First-principles data

crystal, space group, method, result
Cs2Cu2ZrSe4, "C222, orthorhombic", r2SCAN+rVV10, volume 28.0 Å³/atom
Mn4Br7Cl3, "Cm, monoclinic", r2SCAN+rVV10, "largest atomic magnetic moment 4.35 μ_B; net magnetization 0.58 T; abs((N_↑ − N_↓)/(N_↑ + N_↓)) at E_F 100 %; lowest energy among non-FM spin configurations, referenced to FM 4 meV per magnetic atom"
MgScS2, "R-3m, rhombohedral", DFT-r2SCAN, net spin moment 0.00 μ_B/atom
TlF3, "Pnma, orthorhombic", r2SCAN+rVV10, net spin moment 0.00 μ_B/atom